With r2SCAN meta-GGA, we obtain for an O atom (bonded to 2 In and 1 Ga; 2.79 Å from the defect) at interstitial H (charge -1; as H on metal; nearest metals In at 1.8 Å, Ga at 3.0 Å, Ga at 3.0 Å, In at 3.0 Å and Zn at 3.1 Å) in amorphous InGaZnO4 of low density (4.75 g/cm³) (remark: such values missed their lab check; a learned potential made the glass; usually not the lowest form at this charge) an oxygen-17 quadrupolar coupling C_Q of -3.21 MHz and an electric field gradient asymmetry parameter of 0.88.